Simulation summary

When Hf2Ti2Te3S3Se2 [P1] is calculated with r²SCAN+D3(BJ), the electronic density of states near the Fermi level (within about 0.4 eV) is 0.257 states/eV per atom and the enthalpy of mixing ΔH_mix from the Cm end members HfTiS3Se and HfTiTe3Se is 12.66 meV atom⁻¹.
When Zn replacing Ge in Fe6AlGe [P4/mmm, no. 123] (1 in 4) is calculated with r2SCAN, the electronic density of states near the Fermi level (within about 0.4 eV) is 0.451 states/eV per atom, the spin polarization near EF is -26.05 %, the total magnetic moment per cell is 58.4 μ_B and the largest local spin magnetic moment μ_spin is 2.616 μ_B.
We ran LDA on AgCuPS4 [I-4] and found that its electronic density of states near the Fermi level (within about 0.4 eV) is 0.539 states/eV per atom.
We ran r²SCAN+D3(BJ) on a neutral Ti-on-Al antisite in Ti5Ru4Al [P4/mmm] (40-atom cell) and found that its electronic density of states near the Fermi level (within about 0.4 eV) is 0.425 states/eV per atom.
When Zn substituting for In in Ba2InGa3Ge4 [P-4m2] (1 in 4) is calculated with LDA, the electronic density of states near the Fermi level (within about 0.4 eV) is 0.345 states/eV per atom.
When the neutral Sc vacancy in ScMnGe [P31m, no. 157] (27-atom cell) is calculated with HSE12s, the electronic density of states near the Fermi level (within about 0.4 eV) is 0.402 states/eV per atom, the spin polarization near EF is -61.58 %, the total magnetic moment per cell is 37.94 μ_B and the largest local spin magnetic moment μ_spin is 4.415 μ_B.
We ran r2SCAN on Sb replacing Si (6-fold site) in TaMoSi [P-62m, no. 189] (1 in 9) and found that its electronic density of states near the Fermi level (within about 0.4 eV) is 0.325 states/eV per atom.
We ran BEEF-vdW on a neutral Ti-on-Zr antisite defect (site 1 of 2) in Ti2Zr2MoC5 [R3m, no. 160] (40-atom cell) and found that its electronic density of states near the Fermi level (within about 0.4 eV) is 0.265 states/eV per atom.
We ran r²SCAN+rVV10 on Pd replacing Cu (site 3 of 3) in Ti3Cu4Al [Pmm2, no. 25] (1 in 16) and found that its electronic density of states near the Fermi level (within about 0.4 eV) is 0.641 states/eV per atom.
We ran r²SCAN-L on Y2Pd6P3 [P31m] and found that its electronic density of states near the Fermi level (within about 0.4 eV) is 0.446 states/eV per atom.
We ran PBEsol on a neutral Si-on-Sn antisite defect (site 1 of 2) in SnSi5 [P3m1, no. 156] (36-atom cell) and found that its electronic density of states near the Fermi level (within about 0.4 eV) is 0.102 states/eV per atom.
We ran TASK on MgRuO4 [I41/a, no. 88] and found that its electronic density of states near the Fermi level (within about 0.4 eV) is 0.229 states/eV per atom, its spin polarization near EF is 63.31 % and its largest local spin magnetic moment μ_spin is 1.165 μ_B.
We ran r²SCAN+SOC on La replacing Sr (site 3 of 3) in Sr5CaZn6 [C2/m, no. 12] (1 in 15) and found that its electronic density of states near the Fermi level (within about 0.4 eV) is 0.675 states/eV per atom.
When the neutral Be vacancy (12-fold site) in Be12Nb [I4/mmm, no. 139] (52-atom cell) is calculated with BLYP, the electronic density of states near the Fermi level (within about 0.4 eV) is 0.203 states/eV per atom.
When a neutral P vacancy in BaScP2O8 [P-3m1] (36-atom cell) is calculated with r2SCAN, the electronic density of states near the Fermi level (within about 0.4 eV) is 0.554 states/eV per atom.
When the neutral Mg vacancy (next to 2 Al and 10 Mg) in Mg14CuAl [P-6m2, no. 187] (48-atom cell) is calculated with PBEsol+D3(BJ), the electronic density of states near the Fermi level (within about 0.4 eV) is 0.371 states/eV per atom.
We ran r2SCAN on TiAu2 [I4/mmm, no. 139] and found that its electronic density of states near the Fermi level (within about 0.4 eV) is 0.500 states/eV per atom, its spin polarization near EF is 42.53 % and its largest local spin magnetic moment μ_spin is 0.394 μ_B.
We ran SCAN+rVV10 on a neutral Te interstitial in Hf4InTe8 [R-3m] (52-atom cell) and found that its electronic density of states near the Fermi level (within about 0.4 eV) is 0.335 states/eV per atom.
When a neutral Zr-on-Ga antisite defect in Zr4IrGa [P4/mcc, no. 124] (24-atom cell) is calculated with r²SCAN+SOC, the electronic density of states near the Fermi level (within about 0.4 eV) is 1.061 states/eV per atom.
We ran HSE06 on Al replacing Ga in BaPd3Ga2 [P6/mmm, no. 191] (1 in 12) and found that its electronic density of states near the Fermi level (within about 0.4 eV) is 0.247 states/eV per atom.
When Li replacing Ga in HfNiGa [P-62m, no. 189] (1 in 9) is calculated with r2SCAN, the electronic density of states near the Fermi level (within about 0.4 eV) is 0.437 states/eV per atom.
We ran WC on the neutral O vacancy (next to 2 Ti) in Sr3Ti2AlO9 [P-3m1, no. 164] (45-atom cell) and found that its electronic density of states near the Fermi level (within about 0.4 eV) is 0.264 states/eV per atom.
When H substituting for O (next to 2 Cu) in Ba2CuO3 [Immm] (1 in 15) is calculated with PBEsol, the electronic density of states near the Fermi level (within about 0.4 eV) is 0.154 states/eV per atom.
When Be replacing Si in epsilon-FeSi-type NiSi (12.5% Be) is calculated with PBEsol, the electronic density of states near the Fermi level (within about 0.4 eV) is 0.289 states/eV per atom.